First-principles data

Within r2SCAN, Ca$_{3}$PtIn$_{3}$Sn$_{2}$ (P$\bar{6}$2m) is found to have a states at the Fermi level per eV per atom of its element (Ca 3d) of 0.19, a states at the Fermi level per eV per atom of its element (Pt 5d) of 0.071, a states at the Fermi level per eV per atom of its element (In 5s) of 0.050, a states at the Fermi level per eV per atom of its element (In 5p) of 0.25, a states at the Fermi level per eV per atom of its element (Sn 5s) of 0.007 and a states at the Fermi level per eV per atom of its element (Sn 5p) of 0.32. Cu$_{2}$InGaTe$_{4}$ (I$\bar{4}$2m) was studied in r2SCAN+rVV10, where its distance to the next valence band equals 0.00 eV. Within r2SCAN, Y$_{6}$NiAl$_{2}$ (P$\bar{6}$2m) is found to have a resistivity times mean free path along worst axis of 65.8 ×10⁻¹⁶ Ω m² and a spin polarisation of current of 9 %. BaRh$_{2}$Sn$_{2}$ (I4/mmm) was studied in r2SCAN, where its mean Bader charge (Ba) equals 1.29 e, its mean Bader charge (Rh) equals -0.71 e and its mean Bader charge (Sn) equals 0.07 e. Within r2SCAN+rVV10, C2H6N4NaO4P (C2/c) is found to have an elastic constant (C46) of -5.6 GPa. Within r2SCAN + spin-orbit coupling, CH$_{3}$O$_{4}$PZn (R$\bar{3}$) is found to have a valence spin splitting of 0.00 meV, a valence spin splitting coefficient α of 0.00 eV Å, a conduction spin splitting of 0.00 meV and a conduction spin splitting coefficient α of 0.00 eV Å. Within r2SCAN+rVV10, C18H10Cl8CuF4N2S2 (P-1) is found to have an other spins edge below the valence band top of 0.55 eV and an other spins edge above the conduction band bottom of 1.27 eV. AgSc$_{5}$Se$_{8}$ (F$\bar{4}$3m) was studied in r2SCAN+rVV10, where its mean Bader charge (Ag) equals 0.37 e, its mean Bader charge (Sc) equals 1.81 e and its mean Bader charge (Se) equals -1.18 e. Sr$_{3}$Pt$_{2}$Ga$_{9}$ (Immm) was studied in r2SCAN, where its states at the Fermi level per eV per atom of its element (Sr 4d) equals 0.39, its states at the Fermi level per eV per atom of its element (Pt 5d) equals 0.22, its states at the Fermi level per eV per atom of its element (Ga 4s) equals 0.047 and its states at the Fermi level per eV per atom of its element (Ga 4p) equals 0.27. Within r2SCAN, La$_{3}$Zn$_{3}$Ge$_{2}$ (Cmcm) is found to have a reflectance (450 nm) of 45 %, a reflectance (550 nm) of 47 %, a reflectance (633 nm) of 49 % and a reflectance (650 nm) of 49 %. Within r2SCAN, TiNbVAl (F$\bar{4}$3m) is found to have a mean Bader charge (Ti) of 0.93 e, a mean Bader charge (Nb) of -0.51 e, a mean Bader charge (V) of 0.15 e and a mean Bader charge (Al) of -0.56 e. Within r2SCAN shifted to the HSE06 gap, ScIn$_{2}$AlO$_{6}$ (R3) is found to have a refractive index at 589 nm (across c) of 2.02 and a refractive index at 589 nm (along c) of 1.96.